First-principles data

Formula	Symmetry	System	Theory	Theoretical minimum direct band gap [eV]
SnSi₄C₅	No. 119	(100) biaxial strain, ε = +1.5%	DFT-r2SCAN	1.475